DFT results

C2NiSc in P4/nmm; DFT (PBEsol); electrical resistivity at 300 K 29 μΩ·cm
B4CaNb in P6/mmm; r2SCAN meta-GGA; electrical resistivity at 300 K 21 μΩ·cm
CuMo6Pt in Pm-3; r2SCAN meta-GGA; electrical resistivity at 300 K 42 μΩ·cm
AlIrY in P-62m; DFT (PBEsol); electrical resistivity at 300 K 74 μΩ·cm
Ti4GaO2S in P-6m2; DFT (PBEsol); electrical resistivity at 300 K 145 μΩ·cm
MoPt5 in P-62m; DFT (PBEsol); electrical resistivity at 300 K 44 μΩ·cm
BCaGe2Ru2 in P4/mmm; DFT (PBEsol); electrical resistivity at 300 K 40 μΩ·cm
Mo, (111) plane strained biaxially by +0.8%; DFT (PBEsol); electrical resistivity at 300 K 5 μΩ·cm; vs experimental value: unstrained Mo (Im-3m): resistivity = 5.2 μΩ cm (bulk)
C2N3Nb3Ta2 in P-6m2, in the unit cell of Ta2Mo3C2N3; DFT (PBEsol); electrical resistivity at 300 K 23 μΩ·cm
Ir3V in P6_3/mmc; r2SCAN meta-GGA; electrical resistivity at 300 K 12 μΩ·cm
CaGa2MgPd2 in P-3m1; DFT (PBEsol); electrical resistivity at 300 K 16 μΩ·cm
B2CuTi2 in P4/mbm; r2SCAN meta-GGA; electrical resistivity at 300 K 44 μΩ·cm
Ti2TaIr in P42/mmc; r2SCAN meta-GGA; electrical resistivity at 300 K 77 μΩ·cm
NiSn3Sr in I4mm; r2SCAN meta-GGA; electrical resistivity at 300 K 21 μΩ·cm
GaMgPt2 in P4/mmm, in the unit cell of Pt2AgGa; DFT (PBEsol); electrical resistivity at 300 K 5 μΩ·cm
ZrHfAlC in P-3m1, on the lattice of ZrNbAlC; r2SCAN meta-GGA; electrical resistivity at 300 K 17 μΩ·cm